DFT results

Formula; Case; Theory; Remark; Result
Si(100)(2×1)-H, one H atop each dimer atom; "etch step (*Ge)(*Si)(*SiH)SiF + HF(g) + H2O(g) → (*Ge)(*Si)SiF2 + *SiH2 + H2O(g) (HF breaking the Si-Si dimer bond, with H2O as the proton's relay; Ge in place of one of the site's Si neighbours), cell area 1.18 nm²"; RPBE//r2SCAN+rVV10; not checked against measurements; "total adsorption energy of both molecules before reaction, negative if bound -0.30 eV; energy of the separated products relative to the separated reactants -0.97 eV; ΔE_rxn (separated reactants → adsorbed products, before desorption) -0.90 eV; E_des(product) -0.07 eV"
amorphous SiO2 with 1.4 free OH per nm²; etch step (*O)3SiF + HF(g) + HF(g) → (*O)2SiF2 + *OH + HF(g) (HF breaking the Si-O back bond, with a second HF as the proton's relay), at the Si that starts bonded to F at 1.58, O at 1.62, O at 1.64 and O at 1.66 Å, whose 1.66 Å bond breaks, 1.45 nm² cell; HSE06-D3(BJ)//r2SCAN+rVV10 with a ωB97M-V cluster correction; "not checked against measurements; a lower adsorbed state, with the proton already passed, may exist; one patch of a glass that a learned potential made; one site of one small amorphous model; the surface is metastable, as it has a lower form"; total adsorption energy of the two co-adsorbed reactants (negative for exothermic adsorption) -1.17 eV
amorphous Si3N4 with 4.3 F and 4.3 NH per nm²; "etch step (*N)2SiF2 + HF(g) + HF(g) → (*N)SiF3 + *NH + HF(g) (HF breaking the Si-N back bond, with a second HF as the proton's relay; once the site has reacted with 1 HF), at the Si that starts bonded to F at 1.58, F at 1.58, N at 1.72 and N at 1.74 Å, whose 1.72 Å bond breaks, 1.16 nm² cell"; HSE06-D3(BJ)//r2SCAN+rVV10; "not checked against measurements; one patch of a glass that a learned potential made; one site of one small amorphous model; the surface is metastable, as it has a lower form"; "total adsorption energy of the two co-adsorbed reactants (negative for exothermic adsorption) -0.90 eV; ΔE_rxn (separated reactants → separated products, best site found) -1.38 eV"